Simulation summary

| compound | symmetry | method | remark | mixing enthalpy with respect to P63mc ZnTe and P63mc MgTe [meV per atom] |
|---|---|---|---|---|
| Mg2Te3Zn | Cmc21, orthorhombic | r2SCANh | doubtful: it includes the strain energy of another functional's geometry | 9.378 |